DFT results

Within PBEsol, B substituting for P (site 1 of 3) in Zr2Co12P7 in P-6 (1 in 14) is found to have a DOS near E_F (about ±0.4 eV) of 0.729 states/eV per atom, a total magnetic moment per cell of 11.37 μ_B and a largest atomic spin magnetic moment of 0.912 μ_B. ScLu3H4O4Se4 in No. 8 was studied in r2SCAN, where its theoretical band gap equals 2.20 eV. Within PBEsol, the (110) surface plane of PdCoTi2 in No. 123 (thickness t = 5.9 Å) is found to have a DOS near E_F (about ±0.2 eV) of 1.175 states/eV per atom and a largest atomic spin magnetic moment of 0.000 μ_B. The (001) surface plane of cotunnite PbCl2 in No. 62 (thickness t = 19.9 Å) was studied in HSE06, where its ⟨d_NN⟩ equals 2.802 Å, its slab thickness between the outermost nuclei equals 18.83 Å and its minimum atomic pair distance r_min equals 2.628 Å. NbTa4TiGe3 in No. 146 was studied in PBEsol, where its volumetric mass density equals 11.39 g/cm^3, its ⟨d_NN⟩ equals 2.613 Å, its lattice parameter a equals 5.649 Å, its Nb–neighbour distance averaged over the 6 closest atoms equals 2.701 Å and its Ta–neighbour distance averaged over the 6 closest atoms equals 2.708 Å. S substituting for Te in wurtzite CdTe in P63mc (1 in 18) was studied in r²SCAN+rVV10, where its ΔE_sub equals -0.46 eV. Within WC, Co substituting for Zn in ZnO in F-43m (1 in 16) is found to have a total magnetic moment per cell of 3.074 μ_B and a largest atomic spin magnetic moment of 2.570 μ_B. Mg2ScZn in I4/mmm was studied in MACE-MPA-0 (machine-learned potential), where its frequency of the lowest Γ-point optical mode (negative values denote imaginary frequencies) equals 78.66 1/cm. The (0001) surface plane of AlPd6La2 in No. 166 (thickness t = 5.8 Å) was studied in vdW-DF-C09 (remark: doubtful), where its electron work function equals 4.09 eV. Within SCAN, Ba2PN3 in No. 63 (remark: doubtful: it includes the strain energy of another functional's geometry) is found to have a heat of formation of -1.08 eV atom⁻¹. The (11-20) surface plane of VNb2TaC2 in No. 156 (thickness t = 7.7 Å) was studied in PBEsol, where its surface formation energy equals 3.39 J m-2. A neutral arsenic-on-aluminum antisite defect (site 1 of 3) in Al3Ga3P4As2 in No. 156 (48-atom host supercell) was studied in HISS, where its theoretical widest gap in the density of states around E_F equals 0.501 eV and its theoretical HOMO-LUMO gap equals 0.501 eV. Within r2SCAN, the (100) surface of MgNiSi in P4/nmm (5.8 Å film) is found to have a theoretical band gap of 0.00 eV. Within HSE06, the (010) surface plane of AlGaSc2N4 in No. 12 (thickness t = 6.1 Å) is found to have a ⟨d_NN⟩ of 1.948 Å, a slab thickness between the outermost nuclei of 4.735 Å and a minimum atomic pair distance r_min of 1.883 Å. Within HSE06, the (001) surface plane of ZrCu2S3 in No. 12 (thickness t = 19.2 Å) is found to have a theoretical minimum direct band gap of 1.442 eV. Sn substituting for Sb in CuSbF6 in Fm-3m (1 in 4) was studied in PBEsol, where its DOS near E_F (about ±0.4 eV) equals 0.291 states/eV per atom, its spin polarisation near the Fermi level equals -51.05 %, its total magnetic moment per cell equals 1.043 μ_B and its largest atomic spin magnetic moment equals 0.312 μ_B. The (100) surface of Cs3VO2S2 in Imm2 (9.8 Å film) was studied in PBEsol, where its ⟨d_NN⟩ equals 2.244 Å, its slab thickness between the outermost nuclei equals 7.362 Å and its minimum atomic pair distance r_min equals 1.656 Å. Within HSE12s, the (10-10) surface of WRu5 in P-62m (4.1 Å film) (remark: doubtful: it includes the strain energy of another functional's geometry) is found to have a surface formation energy of 3.34 J m-2. Within HISS, the (010) surface plane of Zn2MgO3 in No. 9 (thickness t = 14.5 Å) is found to have a valence band maximum below the vacuum level of 7.17 eV. PdBaO3 in No. 12 was studied in HSE06, where its lattice parameter a equals 10.06 Å, its lattice parameter b equals 5.707 Å, its unit-cell parameter c equals 5.298 Å, its volumetric mass density equals 6.493 g/cm^3, its ⟨d_NN⟩ equals 2.138 Å and its lattice parameter β (conventional cell) equals 101.1 degrees. The (11-20) surface plane of RhKSe2 in No. 166 (thickness t = 7.7 Å) was studied in HSE06, where its theoretical minimum direct band gap equals 1.281 eV. An aluminum-on-magnesium substitution in MgBaSiS4 in No. 11 (substitution level 1/4) was studied in HSE06, where its theoretical widest gap in the density of states around E_F equals 1.602 eV, its theoretical HOMO-LUMO gap equals 1.091 eV, its total magnetic moment per cell equals 1 μ_B and its largest atomic spin magnetic moment equals 0.284 μ_B. A cadmium-on-aluminum substitution (site 4 of 5) in Al7AgCa2 in No. 21 (substitution level 1/21) was studied in PBEsol, where its ΔE_sub equals -0.01 eV. Within HSE06, the (11-20) surface of NaGdSe2 in R-3m (6.2 Å film) is found to have a theoretical band gap of 1.91 eV.